First-principles data

bare RuAl(110), surface Ru atom (bonded to H, 6 Al and 4 Ru, and to C and Al of the adsorbate; 0.2 Å above the adsorbate-free surface's top heavy atom) beside intact adsorbed AlEt3, coverage 1.00 per nm² | PBEsol ΔSCF on r2SCAN+rVV10 geometries (remark: its lab check passed, but had no case like this; its calibration, in a metal, may not carry over) | binding energy of the Ru 3d5/2 photoemission line (zero at the Fermi level, calibrated using one measured line): 278.85 eV
clean Ru(0001) surface, surface Ru atom (bonded to 9 Ru, and to Cl of the adsorbate; level with the adsorbate-free surface's top heavy atom; one of 6 alike) beside the adsorbed product of the step MoO2Cl* → MoO2* + Cl* (earlier: MoO2Cl2 dissociates at its bond to Cl), coverage 0.99 per nm² | r2SCAN ΔSCF on r2SCAN+rVV10 geometries (remark: its lab check passed, but had no case like this; the product may have lower forms) | binding energy of the Ru 3d5/2 photoemission line (zero at the Fermi level, calibrated using one measured line): 279.74 eV | Ru 3d5/2 chemical shift referenced to the substrate's own Ru 3d5/2 line: -0.25 eV | Ru 3d5/2 core-level shift excluding final-state screening, relative to the same line of the substrate: -0.19 eV | final-state relaxation term in BE(Ru 3d5/2) − BE(substrate Ru 3d5/2): -0.06 eV
bare TiN(100), Ru atom (bonded to 6 C, and to N of the surface) of intact adsorbed (benzene)(1,3-cyclohexadiene)ruthenium, coverage 0.86 per nm² | r2SCAN ΔSCF on r2SCAN+rVV10 geometries (remark: its lab check passed, but had no case like this; partly dissociated, with a bond stretched by over 18%; its calibration, in a metal, may not carry over; less sure for a transition metal in a compound) | binding energy of the Ru 3d5/2 photoemission line (zero at the Fermi level, calibrated using one measured line): 280.02 eV